{"compound": "Ga_As near the Al2O3/As-terminated GaAs(001) interface", "system": "1.5 Å into the GaAs from interface 2, the lower As-terminated (001) face of GaAs against Al2O3, at a site bonded to 1 Al + 1 As + 2 Ga", "method": "HSE06", "remark": "one site in one model; a metastable level; includes a wider rearrangement of the stack; not converged with the cell's size; this method missed its lab check", "transition level above valence band of GaAs (+2/+1) [eV]": 0.35, "transition level below conduction band of GaAs (+2/+1) [eV]": 0.89, "transition level above valence band of amorphous Al2O3 (+2/+1) [eV]": 4.00, "transition level below conduction band of amorphous Al2O3 (+2/+1) [eV]": 1.43, "transition level above valence band of GaAs (+1/0) [eV]": 0.34, "transition level below conduction band of GaAs (+1/0) [eV]": 0.91}
{"compound": "aqueous [MoO(C6H4O2)(OH)(H2O)2]", "system": "octahedral, doublet, ligand bound by 2 phenolic O; ligand, in any protonation state: catecholate", "method": "ωB97M-V/SMD//B3LYP-D4 with 12 explicit outer waters", "total intrinsic atomic orbital charge on the outer waters [e]": 0.10}
{"compound": "SiH3Cl* on Co–Si-terminated CoSi(100) with 1.9 preadsorbed Cp groups per nm²", "system": "simulation cell of 1.56 nm² in the surface plane", "method": "RPBE//rev-vdW-DF2", "remark": "the same calculation in rev-vdW-DF2 missed its lab check on clean surfaces; it may split as it lands", "adsorption energy (negative if bound) [eV]": -0.72}
{"compound": "bixbyite yttrium sesquioxide", "system": "V_Y-Si_Y pair, charge -1, spin 1/2, on the Y site with 6 O at a mean 2.28 Å and the Y site with 6 O at a mean 2.28 Å, about C1 symmetry, nucleus: O with 2 Y at 2.19 to 2.21 Å, with the most spin", "method": "HSE06", "remark": "this charge is never the stable one", "net p spin on the atom (in its PAW sphere) [electrons]": 0.704}
{"compound": "HfO2 (amorphous, 6.7 surface F per nm²)", "system": "surface Hf atom (bonded to 3 O and 3 F, and to As of the adsorbate; 2.7 Å below the adsorbate-free surface's top heavy atom) beside intact adsorbed AsH3, coverage = 0.84/nm2", "method": "PBEsol ΔSCF on r2SCAN+rVV10 geometries", "remark": "its lab check passed, but had no case like this; one small patch, and a learned potential made the glass; the surface is metastable, as it has a lower form; its calibration, in a metal, may not carry over; a bond of the surface opens; less sure for a transition metal in a compound", "core-level Hf 4f7/2 binding energy (from the vacuum level of the adsorbate-free surface, calibrated to one measured line) [eV]": 22.13}
{"compound": "amorphous ternary oxide containing indium and zinc in a mole ratio of 2 to 1", "system": "In atom (bonded to 4 O and 1 H; to 5 O without the defect; 2.15 Å from the defect) at an O vacancy holding one H (charge +1; as H on metal; the missing O was bonded to 4 In and 1 Zn; nearest metals Zn at 2.1 Å, In at 2.3 Å, In at 2.3 Å, In at 2.5 Å and In at 2.7 Å)", "method": "r2SCAN", "remark": "such values missed their lab check, which had only other elements; a learned potential made the glass", "quadrupole coupling C_Q of ¹¹⁵In [MHz]": -254, "field-gradient asymmetry η": 0.57}
{"compound": "monoclinic diarsenic tritelluride", "system": "Fe_As defect, at the 4i position with 6 Te nearest neighbours at 2.88 Å on average", "method": "DD-RSH-CAM", "remark": "this charge state isn't settled", "distance from the Fe atom to its nearest neighbour, Te (charge 0) [Å]": 2.75, "displacement of the Fe atom from the lattice site (charge 0) [Å]": 0.11, "distance from the Fe atom to its nearest neighbour, Te (charge -1) [Å]": 2.81, "displacement of the Fe atom from the lattice site (charge -1) [Å]": 0.10}
{"compound": "amorphous TiSi2O6", "system": "reaction Ti-O + NH3 → Ti-NH2 + H-O of one molecule with one Ti-O bond, at one 1.79 Å bond picked as typical, with the attacked Ti bonded to 4 O, and the leaving O to 1 Si and 1 Ti at an angle of 129° to the bond", "method": "rev-vdW-DF2 on r2SCAN+rVV10 geometries", "remark": "not checked against measurements; a learned potential made the glass; other bonds change too; the search is unsure in glasses with a metal", "energy of the molecule beside the bond before it reacts (relative to the free gas and the empty glass) [eV]": -0.99}
{"compound": "reaction Co(acac)2* → Co(CH3C(O)CHC(CH2)O)(acac)* + H* on Si-terminated CoSi2(111) precovered with 4.0 CH3 per nm²", "system": "1.49 nm² cell, acac: acetylacetonate", "method": "r2SCAN+rVV10//rev-vdW-DF2", "remark": "the same calculation in rev-vdW-DF2 missed its lab check on clean surfaces' barriers; the surface itself rearranges; may be bound too weakly, as this method favours another spin; it binds differently on the clean surface", "energy of the transition state less that on the clean surface, both relative to the gas [eV]": 0.20}
{"compound": "gaseous Zn(CH2Ph)Cl", "system": "name: (benzyl)chlorozinc", "method": "binary-encounter-Bethe (BEB) theory on G0W0 levels//ωB97X-D3(BJ)", "remark": "not checked against measurements", "electron-impact ionization rate coefficient (Maxwellian electrons, kT = 2 eV) [m³/s]": 7.6e-16, "electron-impact ionization rate coefficient (Maxwellian electrons, kT = 3 eV) [m³/s]": 5.5e-15, "electron-impact ionization rate coefficient (Maxwellian electrons, kT = 5 eV) [m³/s]": 3.3e-14, "electron-impact ionization rate coefficient (Maxwellian electrons, kT = 10 eV) [m³/s]": 1.6e-13}
{"compound": "α-AlF3(01-12) with one added AlF3 unit", "system": "reaction Al* + F* + Hacnac(g) → Al(acnac)* + HF(g) (acnac = 4-iminopent-2-en-2-olate) at the added Al atom (originally bonded to 5 F), 1.92 nm² cell", "method": "ωB97M-V//r2SCAN+rVV10", "remark": "not checked against measurements; a state may be metastable", "reaction energy of the ligand's uptake [eV]": -0.64}
{"compound": "extra Y atom in fluorosilicate glass (SiOF) with 7% F", "system": "energetically preferred site of each cell, arithmetic mean over cells", "method": "DD-PBE0 on r2SCAN geometries", "remark": "not checked against measurements; the glass is a bond-switching model; charge or spin leaves the guest in some cells", "transition level above valence band (+1/0) [eV]": 8.23}
{"compound": "gaseous BiPh2", "system": "name: diphenylbismuth", "method": "G0W0@ωB97X-D3(BJ)//ωB97X-D3(BJ)", "remark": "not checked against measurements", "binding energy of occupied level 7 (counted from the highest, with levels of like energy grouped) [eV]": 12.1, "binding energy of occupied level 8 (counted from the highest, with levels of like energy grouped) [eV]": 12.5, "binding energy of occupied level 9 (counted from the highest, with levels of like energy grouped) [eV]": 12.7, "binding energy of occupied level 10 (counted from the highest, with levels of like energy grouped) [eV]": 12.8, "binding energy of occupied level 11 (counted from the highest, with levels of like energy grouped) [eV]": 13.3, "binding energy of occupied level 12 (counted from the highest, with levels of like energy grouped) [eV]": 14.3}
{"compound": "the transition state of the gas-phase ligand exchange In(CH3)3 + SiF4 → In(CH3)2F + SiF3CH3", "system": "singlet path", "method": "ωB97X-D3(BJ)", "In-C distance (breaking bond) [Å]": 2.29, "In-C Mayer bond order (breaking bond)": 0.62, "Si-F distance (breaking bond) [Å]": 1.64, "Si-F Mayer bond order (breaking bond)": 0.92, "In-F distance (forming bond) [Å]": 2.32, "In-F Mayer bond order (forming bond)": 0.14}
{"compound": "α-cristobalite SiO2(101) at a hydroxyl coverage of 4.9 nm⁻² (one OH per silanol Si)", "system": "reaction O-Si(SiCl3)Cl2* + Me2NNH2 → O-Si(SiCl3)Cl(NHNMe2)* + HCl (co-reactant's ligand exchange; following O-H* + Si2Cl6 → O-Si(SiCl3)Cl2* + HCl; the grafted Si is bonded to one O of the surface; SiCl3 = trichlorosilyl), periodic cell with a 1.63 nm² cross section", "method": "r2SCAN+rVV10", "change in the cell's outward dipole (after the step, with any gaseous product gone, from the surface before the step) [e Å]": 0.20}
{"compound": "aqueous conversion of [Cd(C6H6O7)(H2O)3] (octahedral, singlet, ligand bound by 1 alcohol OH and 2 carboxyl O, protonated at carboxyl O and coordinated alcohol O) to [Cd(C6H6O7)(H2O)5] (octahedral, singlet, ligand bound by 1 carboxyl O, protonated at alcohol O and carboxyl O)", "system": "balanced by liquid water; ligand, in any protonation state: citrate", "method": "ωB97M-V/SMD//B3LYP-D4 with 12 explicit outer waters and a learned potential's vibrations", "remark": "not checked against measurements; unsure by about 10 kJ/mol", "standard Gibbs energy change at 25 °C [kJ/mol]": 12.0}
{"compound": "amorphous ternary oxide containing gallium and zinc in a mole ratio of 1 to 2", "system": "O atom (neighbours Ga at 1.89 Å (which has 4 O), Ga at 1.90 Å (5 O), Zn at 2.01 Å (4 O), Zn at 2.45 Å (5 O)), pristine, quenched model 1, 1 eV broadening, energies calibrated against the measured ZnO peak", "method": "r2SCAN with half a core hole", "remark": "such values missed their lab check; a learned potential made the glass", "onset of the O K-edge absorption (where the cross-section reaches 0.25 Mb) [eV]": 532.45, "centroid of the O K-edge absorption (over 528 to 548 eV) [eV]": 539.14, "peak energy of the O K-edge absorption (1st of 3 peaks) [eV]": 534.9, "peak energy of the O K-edge absorption (2nd of 3 peaks) [eV]": 540.4, "peak energy of the O K-edge absorption (3rd of 3 peaks) [eV]": 544.8}
{"compound": "cubic AlAs (aluminium arsenide)", "space_group": "#216", "system": "[111] tensile test under a steady hydrostatic tensile preload of 2 GPa, otherwise free to deform, stress and strain zeroed after preloading", "method": "r2SCAN", "true tensile stress (at 1% tensile strain) [GPa]": 1.32, "true tensile stress (at 2.5% tensile strain) [GPa]": 3.23, "true tensile stress (at 5% tensile strain) [GPa]": 6.17, "true tensile stress (at 7.5% tensile strain) [GPa]": 8.74, "true tensile stress (at 10% tensile strain) [GPa]": 10.8, "true tensile stress (at 12.5% tensile strain) [GPa]": 12.2}
{"compound": "orthorhombic ZrSi2 (zirconium disilicide)", "space_group": "#63", "system": "hafnium diffusion via vacancies, on Zr's site, paired with a Zr vacancy, axes c < a < b", "method": "optB86b-vdW on r2SCAN geometries", "remark": "the same calculation in r2SCAN missed its lab check", "activation energy of diffusion at a fixed vacancy concentration [eV]": 5.23}
{"compound": "the gas-phase dissociative ionization e⁻ + Hf(OMe)4(py) → Hf(OMe)4⁺ + pyridine + 2 e⁻", "system": "py: pyridine", "method": "r2SCAN-D4//ωB97X-D3(BJ)", "remark": "not checked against measurements", "thermochemical threshold energy at 0 K [eV]": 9.42}
{"compound": "clean (001) face of TiSi2 in the C54 structure", "system": "C atom (in C6MoO5; bonded to O and Mo; C-O 1.18 Å, C-Mo 2.02 Å) of reacted Mo(CO)6 (split into C6MoO5 (on Si and Ti) and O (on Si and Ti)), coverage = 0.64/nm2", "method": "r2SCAN ΔSCF on r2SCAN+rVV10 geometries", "remark": "its lab check passed, but had no case like this; the thin slab distorts; the surface is metastable, as it has a lower form; other products may be lower", "core-level C 1s binding energy (from the Fermi level, calibrated to one measured line) [eV]": 286.30}
{"compound": "Mn diffusion along the Σ3 (112)[1-10] symmetric tilt grain boundary in bcc Mo", "method": "r2SCAN", "remark": "this method missed its lab check", "segregation energy from its most stable site in bulk Mo (negative if bound) [eV]": -0.08}
{"compound": "pristine Rh(111) slab", "system": "band of the symmetric N-C stretch of CH3 bonded to N (one mode per cell) at the reacting site after the step SiMe3(NMe2) → SiMe3* + NMe2*, lateral cell size 1.0 nm²", "method": "rev-vdW-DF2", "remark": "the product may have lower forms", "mean length of the stretching bonds [Å]": 1.472}
{"compound": "the reaction IrCl(CO)3* → IrCl(CO)2* + CO* on Al/Ir-terminated IrAl(110) precovered with 7.8 H per nm²", "system": "1.02 nm² cell", "method": "harmonic transition-state theory on r2SCAN+rVV10//rev-vdW-DF2", "remark": "the same calculation in rev-vdW-DF2 missed its lab check on clean surfaces' barriers; the layer rearranges into a higher form than its reference, and a lower one may exist; may be too fast, as any rise to the separated fragments isn't counted; further bonds break past the saddle", "log10 of the reaction probability per collision from the gas (300 °C, if the layer doesn't block it)": 0.0}